First-principles data

According to HSE06+SOC, electrons in the conduction band of WMo$_{2}$Se$_{4}$S$_{2}$ [P3m1] has a max. power factor/τ (Seebeck magnitude ≥ 100 μV/K, T = 300 K) of 5.6 ×10¹⁰ W/(m K² s), a max. power factor/τ (Seebeck magnitude ≥ 100 μV/K, T = 600 K) of 11 ×10¹⁰ W/(m K² s) and a max. power factor/τ (Seebeck magnitude ≥ 100 μV/K, T = 900 K) of 21 ×10¹⁰ W/(m K² s).
At the r2SCAN+SOC level, holes in Nb$_{9}$VO$_{25}$ [I$\bar{4}$] (remark: The holes are so heavy that they may hop rather than move in bands, which the calculation assumes) shows a peak relaxation-time-normalized power factor at 300 K of 5.4 ×10¹⁰ W/(m K² s) and a peak relaxation-time-normalized power factor at 600 K of 8.4 ×10¹⁰ W/(m K² s).
At the r2SCAN+SOC level, holes in rhombohedral Sb2Se3 [R-3m] (remark: The undoped crystal's own electrons and holes change the coefficient by 10 μV/K or more up to 10¹⁸ per cm³ at 300 K, up to 10¹⁹ at 600 K and up to 10²⁰ at 900 K, and the second set's often at heavier doping and lower temperature too. Those values hang on the gap, and on giving electrons and holes the same relaxation time. r2SCAN usually makes a gap too narrow. HSE06 gives these bands a gap of 0.19 eV) shows a peak relaxation-time-normalized power factor at 900 K of 85 ×10¹⁰ W/(m K² s).
According to HSE06+SOC, holes in NaZn(CO$_{3}$)(OH) [Pc] has a peak relaxation-time-normalized power factor at 600 K of 29 ×10¹⁰ W/(m K² s).
At the r2SCAN+SOC level, electrons in Mg3V2O8 [Cmce] (remark: The electrons are so heavy that they may hop rather than move in bands, which the calculation assumes) shows a peak relaxation-time-normalized power factor at 300 K of 11 ×10¹⁰ W/(m K² s), a peak relaxation-time-normalized power factor at 600 K of 12 ×10¹⁰ W/(m K² s) and a peak relaxation-time-normalized power factor at 900 K of 11 ×10¹⁰ W/(m K² s).
At the HSE06+SOC level, electrons in the conduction band of spinel ZnAl$_{2}$Se$_{4}$ shows a peak relaxation-time-normalized power factor at 300 K of 8.7 ×10¹⁰ W/(m K² s), a peak relaxation-time-normalized power factor at 600 K of 26 ×10¹⁰ W/(m K² s) and a peak relaxation-time-normalized power factor at 900 K of 49 ×10¹⁰ W/(m K² s).
According to HSE06+SOC, electrons in TeSe [P1] has a peak relaxation-time-normalized power factor at 300 K of 12 ×10¹⁰ W/(m K² s), a peak relaxation-time-normalized power factor at 600 K of 38 ×10¹⁰ W/(m K² s) and a peak relaxation-time-normalized power factor at 900 K of 65 ×10¹⁰ W/(m K² s).
At the HSE06+SOC level, holes in Cu2AuSbS4 [I-42m] shows a max. power factor/τ (Seebeck magnitude ≥ 100 μV/K, T = 300 K) of 13 ×10¹⁰ W/(m K² s).
According to r2SCAN+SOC, holes in WSe$_{2}$ [P6$_{3}$mc] (remark: The undoped crystal's own electrons and holes change the coefficient by 10 μV/K or more up to 10¹⁸ per cm³ at 900 K, and the second set's often at heavier doping and lower temperature too. Those values hang on the gap, and on giving electrons and holes the same relaxation time. r2SCAN usually makes a gap too narrow. HSE06 gives these bands a gap of 1.46 eV) has a peak relaxation-time-normalized power factor at 300 K of 9.0 ×10¹⁰ W/(m K² s), a peak relaxation-time-normalized power factor at 600 K of 23 ×10¹⁰ W/(m K² s) and a peak relaxation-time-normalized power factor at 900 K of 37 ×10¹⁰ W/(m K² s).
According to HSE06+SOC, holes in BC8 Si has a max. power factor/τ (Seebeck magnitude ≥ 100 μV/K, T = 300 K) of 5.8 ×10¹⁰ W/(m K² s) and a max. power factor/τ (Seebeck magnitude ≥ 100 μV/K, T = 600 K) of 19 ×10¹⁰ W/(m K² s).
At the r2SCAN+SOC level, electrons in the conduction band of LaSeF [P6$_{3}$/mmc] shows a peak relaxation-time-normalized power factor at 900 K of 15 ×10¹⁰ W/(m K² s).
At the HSE06+SOC level, holes in BaIrIn$_{4}$ [Pmma] shows a peak relaxation-time-normalized power factor at 600 K of 2.6 ×10¹⁰ W/(m K² s).
According to HSE06+SOC, holes in Li$_{2}$B$_{6}$O$_{9}$F$_{2}$ [Cc] (remark: The holes are so heavy that they may hop rather than move in bands, which the calculation assumes) has a peak relaxation-time-normalized power factor at 300 K of 7.5 ×10¹⁰ W/(m K² s), a peak relaxation-time-normalized power factor at 600 K of 7.6 ×10¹⁰ W/(m K² s) and a peak relaxation-time-normalized power factor at 900 K of 7.0 ×10¹⁰ W/(m K² s).
At the HSE06+SOC level, electrons in the conduction band of Bi$_{4}$GeSe$_{7}$ [P$\bar{3}$m1] shows a peak relaxation-time-normalized power factor at 300 K of 1.7 ×10¹⁰ W/(m K² s), a peak relaxation-time-normalized power factor at 600 K of 4.5 ×10¹⁰ W/(m K² s) and a peak relaxation-time-normalized power factor at 900 K of 11 ×10¹⁰ W/(m K² s).
At the r2SCAN+SOC level, holes in ordered Mg$_{0.8}$Cd$_{0.2}$Te [P3m1] shows a max. power factor/τ (Seebeck magnitude ≥ 100 μV/K, T = 300 K) of 1.4 ×10¹⁰ W/(m K² s), a max. power factor/τ (Seebeck magnitude ≥ 100 μV/K, T = 600 K) of 4.6 ×10¹⁰ W/(m K² s) and a max. power factor/τ (Seebeck magnitude ≥ 100 μV/K, T = 900 K) of 10 ×10¹⁰ W/(m K² s).
At the HSE06+SOC level, holes in Zr$_{3}$AlC$_{2}$ MAX phase shows a peak relaxation-time-normalized power factor at 300 K of 1.0 ×10¹⁰ W/(m K² s), a peak relaxation-time-normalized power factor at 600 K of 4.0 ×10¹⁰ W/(m K² s) and a peak relaxation-time-normalized power factor at 900 K of 6.9 ×10¹⁰ W/(m K² s).